| crystal | space group | case | functional | remark | result |
|---|---|---|---|---|---|
| RbK₄F₅ | C2/m | - | r2SCAN0 | - | computed bandgap 9.35 eV |
| HfSi$_2$O$_6$ | Cm, monoclinic | using the HfTi$_2$O$_6$ cell parameters | r2SCAN | - | computed lowest direct band-gap energy E$_{dir}$ 2.946 eV |
| Sn$_5$SSe$_4$ | I4/mmm, tetragonal | - | SevenNet-l3i5 (machine-learned potential) | - | formation energy -0.42 eV atom⁻¹ |
| barium hexafluorozirconate | Fm$\bar{3}$m, cubic | using the SrZrF$_6$ cell parameters | G0W0+BSE | - | binding energy E$_b$ of the lowest-energy direct exciton 3.695 eV; first bright exciton energy E$_X$ 8.077 eV; real part of the complex refractive index at 589 nm with excitonic effects 1.434 |
| Ga$_3$Al$_2$P$_3$Sb$_2$ | Imm2, orthorhombic | (001)-plane biaxial strain: -1% | r2SCAN+D3(BJ) | - | atomic volume 22.9 Å³ per atom |
| InGaPSb | R3m | - | MACE-MPA-0 (machine-learned potential) | - | minimum optical phonon frequency ω$_{min}$ at the Γ point (imaginary modes negative) 34.16 cm-1 |
| TiNbP2 | P-3m1 | - | PBEsol+SOC | - | density of states within about 0.2 eV of the Fermi energy 0.729 states/eV per atom; Fermi velocity averaged over the Fermi surface 3.095 10⁵ m/s |
| CsRhS$_2$ | R$\bar{3}$m, rhombohedral | - | PBEsol | - | Debye characteristic temperature from elastic data 312.4 K |
| Y$_3$Au$_2$Si | P4/mmm, tetragonal | using the Y$_3$Au$_2$Ga cell parameters | MN15-L | - | density of states within about 0.2 eV of the Fermi energy 0.796 states/eV per atom |
| Ba$_2$TlTaO$_6$ | Fm$\bar{3}$m, cubic | -1.6% strain applied along the [001] axis | HSE06 | without LO-TO splitting | ω$_{max}$(Γ) 833 cm-1 |
| GaAl$_4$As$_3$Sb$_2$ | R3m, rhombohedral | - | PBEsol | - | minimum optical phonon frequency ω$_{min}$ at the Γ point (imaginary modes negative) 37.19 cm-1 |
| LaLuV$_2$O$_8$ | I$\bar{4}$m2, tetragonal | (001)-plane biaxial strain: +1% | r2SCAN | - | unit-cell parameter a 7.320 Å; unit-cell parameter c 6.343 Å; density 5.313 g/cc; average nearest-neighbor distance 1.826 Å; minimum distance from La to its nearest neighbors 2.424 Å; d$_{max}$ from La to its first coordination shell 2.530 Å |